Computed values

crystal & space group & system & method & remark & result \\
\hline
RuO2 & Pa-3 & P substituting for Ru, 1 in 8 & r2SCAN-L & doubtful: it includes the strain energy of another functional's geometry & substitutional energy 0.26 eV \\
Pd$_5$Sn & R32, #155 & - & PBEsol & - & bulk elastic modulus 188 GPa \\
Rh2CoAl4 & P4/mmm & neutral Al-on-Co antisite, 28-atom cell, from the pure elements & AM05 & doubtful: it includes the strain energy of another functional's geometry & ΔE$_f$ 1.37 eV \\
Mg$_6$YTi & P4/mmm, #123 & neutral antisite Ti on the Y sublattice (Ti$_\text{Y}$), 32-atom supercell, referenced to the pure elements & SevenNet-l3i5 (machine-learned potential) & - & ΔE$_f$ 0.92 eV \\
SrLaNiO$_4$ & Cmcm, #63 & - & r²SCAN & - & formation energy from the elements -2.68 eV/atom \\
SrCuSF(100) surface & P4/nmm, #129 & film thickness 17.5 Å & r²SCAN & - & surface energy 0.70 J m-2 \\
Ga$_8$TeSe$_5$S$_2$ & P3m1, #156 & neutral Se self-interstitial (Se$_\text{i}$), 48-atom supercell, referenced to the pure elements & r2SCAN+D3(BJ) & - & ΔE$_f$ 0.79 eV \\
zircon-type scandium vanadate & I4$_1$/amd, #141 & Hf substituting for vanadium (Hf$_\text{V}$), 1 of 8 replaced & r²SCAN & - & total spin moment per cell 1 Bohr magnetons; highest spin magnetic moment among all atomic sites 0.131 Bohr magnetons \\